Calculated properties

LDA run on Pb2SSe, sheet, +2% uniaxial strain along a shortest lattice vector finished: computed VBM–CBM gap = 0.97 eV